Computed values

additional He atom in a-WSi₂, in one cell, at the most stable site, with nearby atoms Si 2.50, Si 2.50, Si 2.58, Si 2.59, Si 2.61, Si 2.62, Si 2.62, W 2.94, W 2.95, W 3.32, W 3.32, W 3.52 Å away | r²SCAN (remark: a learned potential made the glass) | He vibrational frequency (frozen host, lowest of three modes): 360 cm-1 | middle of the three He normal-mode frequencies in a rigid host: 419 cm-1 | He vib. freq. (highest of 3, fixed host): 607 cm-1
additional He atom in a-Ti₃₅Si₂₂N₄₃, in one cell, at the highest saddle of the easiest endless path, with nearby atoms Ti 1.93, Ti 2.21, N 2.25 Å away | r²SCAN (remark: a learned potential made the glass; no mode is imaginary here, as the unstable one also moves the host) | He vibrational frequency (frozen host, lowest of three modes): 290 cm-1 | middle of the three He normal-mode frequencies in a rigid host: 457 cm-1 | He vib. freq. (highest of 3, fixed host): 669 cm-1